Simulation summary

HSE06 run on BaLaPt2Bi2 (space group P-3m1), on the lattice of BaLaNi2Bi2 (remark: without LO-TO splitting) finished: maximum zone-center phonon frequency (no LO-TO splitting) = 171 cm-1